Crystal; Space group; Case; Theory; Remark; Result
silver (Ag); Fm-3m; suspended 0.77 nm diameter [111]-oriented nanowire, 19 atoms per repeat, 300 K, current along the wire, by projection on atomic spheres; r2SCAN; -; share of the ballistic conductance (on the undercoordinated atoms) 94.0 %
AlPt; P2₁3; freestanding 1.69-nm-thick (111)-oriented thin film, 24 atomic layers, unlike faces with the top one Pt-terminated and cut 0.87 Å above the next Al layer, 300 K, current along [10-1], by projection on atomic spheres; r2SCAN; -; "share of the ballistic conductance (layer 7 from the top, Pt) 11.6 %; share of the ballistic conductance (layer 8 from the top, Al) 0.4 %; share of the ballistic conductance (layer 9 from the top, Pt) 3.5 %; share of the ballistic conductance (layer 10 from the top, Al) 1.2 %; share of the ballistic conductance (layer 11 from the top, Pt) 7.9 %; share of the ballistic conductance (layer 12 from the top, Al) 0.3 %"
CoSi2; Fm-3m; free-standing 1.84 nm thick (111) film, 18 atomic layers, both faces Si-terminated and cut 0.77 Å above the next Co layer, 300 K, current along [10-1], by projection on atomic spheres; r2SCAN; -; "share of the ballistic conductance (layer 1 from the top, Si) 2.8 %; share of the ballistic conductance (layer 2 from the top, Co) 15.3 %; share of the ballistic conductance (layer 3 from the top, Si) 1.9 %; share of the ballistic conductance (layer 4 from the top, Si) 1.7 %; share of the ballistic conductance (layer 5 from the top, Co) 11.6 %; share of the ballistic conductance (layer 6 from the top, Si) 1.7 %"
titanium trialuminide (Al₃Ti); I4/mmm; freestanding 0.79-nm-thick (101)-oriented thin film, D022 structure, 9 atomic layers, both faces Al-terminated and cut 0.87 Å above the next Al layer, 300 K, current along [010], by projection on atomic spheres; r2SCAN; -; "share of the ballistic conductance (layer 1 from the top, Al) 3.8 %; share of the ballistic conductance (layer 2 from the top, Al) 1.7 %; share of the ballistic conductance (layer 3 from the top, Ti) 41.7 %; share of the ballistic conductance (layer 4 from the top, Al) 1.9 %; share of the ballistic conductance (layer 5 from the top, Al) 1.8 %"
Mo; Im-3m; free-standing 1.78 nm thick (110) film, 8 atomic layers, with 7.1 N atoms/nm² adsorbed in an ordered layer on the top face, 300 K, current along [1-1-1], by projection on atomic spheres; r2SCAN; -; "share of the ballistic conductance (on the adsorbed N) 1.1 %; share of the ballistic conductance (layer 1 from the top) 14.1 %; share of the ballistic conductance (layer 2 from the top) 9.6 %; share of the ballistic conductance (layer 3 from the top) 9.6 %; share of the ballistic conductance (layer 4 from the top) 10.5 %; share of the ballistic conductance (layer 5 from the top) 11.4 %"
tantalum arsenide (TaAs); I4₁md; freestanding 1.72-nm-thick (100)-oriented thin film, 10 atomic layers, 300 K, current along [010], by projection on atomic spheres; r2SCAN; very sensitive to the Fermi level; "share of the ballistic conductance (layer 1 from the top, Ta/As) 13.7 %; share of the ballistic conductance (layer 2 from the top, Ta/As) 10.4 %; share of the ballistic conductance (layer 3 from the top, Ta/As) 10.9 %; share of the ballistic conductance (layer 4 from the top, Ta/As) 7.1 %; share of the ballistic conductance (layer 5 from the top, Ta/As) 8.0 %"
cobalt aluminide (CoAl); Pm-3m; suspended 0.66 nm diameter [110]-oriented nanowire, 12 atoms per repeat, as Al6Co6, 300 K, current along the wire, by projection on atomic spheres; PBEsol; -; share of the ballistic conductance (on the undercoordinated atoms) 99.0 %
nickel disilicide (NiSi₂); Fm-3m; freestanding 1.24-nm-thick (111)-oriented thin film, 12 atomic layers, both faces Si-terminated and cut 0.78 Å above the next Ni layer, with 8 Cl atoms/nm² adsorbed in an ordered layer on the top face, 300 K, current along [10-1], by projection on atomic spheres; r2SCAN; -; share of the ballistic conductance (layer 12 from the top, Si) 9.3 %
tantalum nitride (TaN); P-6m2; suspended 0.61 nm diameter [2-1-10]-oriented nanowire, 8 atoms per repeat, as Ta4N4, 300 K, current along the wire, by projection on atomic spheres; r2SCAN; magnetic here, unlike the bulk, perhaps spuriously; share of the ballistic conductance (on the undercoordinated atoms) 98.0 %
IrAl; Pm-3m; free-standing 2.96 nm thick (110) film, 14 atomic layers, 300 K, current along [001], by projection on atomic spheres; r2SCAN; -; share of the ballistic conductance (layer 7 from the top, Al/Ir) 5.4 %
ruthenium aluminide (RuAl); Pm-3m; freestanding 1.12-nm-thick (111)-oriented thin film, 13 atomic layers, both faces Al-terminated, with 6.5 H atoms/nm² adsorbed in an ordered layer on the top face, 300 K, current along [10-1], by projection on atomic spheres; r2SCAN; -; "share of the ballistic conductance (layer 6 from the top, Ru) 15.5 %; share of the ballistic conductance (layer 7 from the top, Al) 0.4 %; share of the ballistic conductance (layer 8 from the top, Ru) 15.4 %; share of the ballistic conductance (layer 9 from the top, Al) 0.4 %; share of the ballistic conductance (layer 10 from the top, Ru) 14.8 %; share of the ballistic conductance (layer 11 from the top, Al) 0.5 %"
Ta; Im-3m; free-standing 1.09 nm diameter [110] nanowire, 24 atoms per repeat, 300 K, current along the wire, by projection on atomic spheres; r2SCAN; "magnetic here, unlike the bulk, perhaps spuriously; functionals differ widely on its moments"; share of the ballistic conductance (on the undercoordinated atoms) 76.0 %
tantalum phosphide (TaP); I4₁md; freestanding 1.14-nm-thick (001)-oriented thin film, 8 atomic layers, unlike faces with the top one Ta-terminated, 300 K, current along the more conductive in-plane <100> axis, by projection on atomic spheres; r2SCAN; "magnetic here, unlike the bulk, perhaps spuriously; functionals differ widely on its moments"; "share of the ballistic conductance (layer 7 from the top, Ta) 15.8 %; share of the ballistic conductance (layer 8 from the top, P) 9.4 %"
nickel monosilicide (NiSi); Pnma; suspended 1.07 nm diameter [001]-oriented nanowire, 42 atoms per repeat, as Ni21Si21, 300 K, current along the wire, by projection on atomic spheres; r2SCAN; partly reconstructed from the ideal cut; share of the ballistic conductance (on the undercoordinated atoms) 72.0 %
molybdenum phosphide (MoP); P-6m2; freestanding 1.11-nm-thick (0001)-oriented thin film, 7 atomic layers, both faces Mo-terminated, with 5.5 O atoms/nm² adsorbed in an ordered layer on the top face, 300 K, current along [11-20], by projection on atomic spheres; r2SCAN; -; "share of the ballistic conductance (layer 6 from the top, P) 0.9 %; share of the ballistic conductance (layer 7 from the top, Mo) 26.9 %"
Cu; Fm-3m; free-standing 1.15 nm diameter [110] nanowire, 23 atoms per repeat, 300 K, current along the wire, by projection on atomic spheres; r2SCAN; -; share of the ballistic conductance (on the undercoordinated atoms) 63.0 %
niobium arsenide (NbAs); I4₁md; freestanding 1.77-nm-thick (001)-oriented thin film, 12 atomic layers, unlike faces with the top one Nb-terminated, with 8.3 O atoms/nm² adsorbed in an ordered layer on the top face, 300 K, current along the more conductive in-plane <100> axis, by projection on atomic spheres; r2SCAN; -; "share of the ballistic conductance (on the adsorbed O) 1.8 %; share of the ballistic conductance (layer 1 from the top, Nb) 38.6 %; share of the ballistic conductance (layer 2 from the top, As) 1.7 %; share of the ballistic conductance (layer 3 from the top, Nb) 8.5 %; share of the ballistic conductance (layer 4 from the top, As) 0.8 %; share of the ballistic conductance (layer 5 from the top, Nb) 6.9 %"
iridium (Ir); Fm-3m; freestanding 1.16-nm-thick (100)-oriented thin film, 6 atomic layers, with 6.7 Cl atoms/nm² adsorbed in an ordered layer on the top face, 300 K, current along [011], by projection on atomic spheres; r2SCAN; -; "share of the ballistic conductance (on the adsorbed Cl) 1.3 %; share of the ballistic conductance (layer 1 from the top) 17.7 %; share of the ballistic conductance (layer 2 from the top) 14.4 %; share of the ballistic conductance (layer 3 from the top) 14.8 %; share of the ballistic conductance (layer 4 from the top) 16.0 %; share of the ballistic conductance (layer 5 from the top) 16.8 %"
nickel monoaluminide (NiAl); Pm-3m; freestanding 1.07-nm-thick (111)-oriented thin film, 13 atomic layers, both faces Al-terminated, with 7.1 H atoms/nm² adsorbed in an ordered layer on the top face, 300 K, current along [10-1], by projection on atomic spheres; r2SCAN; -; "share of the ballistic conductance (on the adsorbed H) 0.5 %; share of the ballistic conductance (layer 1 from the top, Al) 2.5 %; share of the ballistic conductance (layer 2 from the top, Ni) 13.6 %; share of the ballistic conductance (layer 3 from the top, Al) 1.8 %; share of the ballistic conductance (layer 4 from the top, Ni) 15.7 %; share of the ballistic conductance (layer 5 from the top, Al) 1.2 %"
cobalt (Co); P6₃/mmc; freestanding 0.43-nm-thick (10-10)-oriented thin film, 4 atomic layers, both faces Co-terminated and cut 0.71 Å above the next layer, 300 K, current along [1-210], by projection on atomic spheres; PBEsol; -; "share of the ballistic conductance (layer 1 from the top) 28.3 %; share of the ballistic conductance (layer 2 from the top) 21.7 %"
TiSi2; Fddd; free-standing 1.49 nm thick (001) film, with a the shortest axis and c the longest, 7 atomic layers, 300 K, current along [1-10], by projection on atomic spheres; r2SCAN; -; "share of the ballistic conductance (layer 1 from the top, Ti/Si) 18.0 %; share of the ballistic conductance (layer 2 from the top, Ti/Si) 11.2 %; share of the ballistic conductance (layer 3 from the top, Ti/Si) 12.7 %; share of the ballistic conductance (layer 4 from the top, Ti/Si) 11.5 %; share of the ballistic conductance (layer 5 from the top, Ti/Si) 11.7 %; share of the ballistic conductance (layer 6 from the top, Ti/Si) 12.5 %"
cobalt monosilicide (CoSi); P2₁3; suspended 1 nm diameter [110]-oriented nanowire, 46 atoms per repeat, as Co23Si23, 300 K, current along the wire, by projection on atomic spheres; r2SCAN; magnetic here, unlike the bulk, perhaps spuriously; share of the ballistic conductance (on the undercoordinated atoms) 81.0 %
molybdenum disilicide (MoSi₂); I4/mmm; freestanding 1.81-nm-thick (110)-oriented thin film, 8 atomic layers, with 5.6 H atoms/nm² adsorbed in an ordered layer on the top face, 300 K, current along [1-1-1], by projection on atomic spheres; r2SCAN; -; "share of the ballistic conductance (on the adsorbed H) 0.2 %; share of the ballistic conductance (layer 1 from the top, Mo/Si) 41.5 %; share of the ballistic conductance (layer 2 from the top, Mo/Si) 3.7 %; share of the ballistic conductance (layer 3 from the top, Mo/Si) 3.3 %; share of the ballistic conductance (layer 4 from the top, Mo/Si) 3.7 %; share of the ballistic conductance (layer 5 from the top, Mo/Si) 4.0 %"